## Ir$_{2}$CuZn (P4mm)
LDA results
volume: 13 Å³ per atom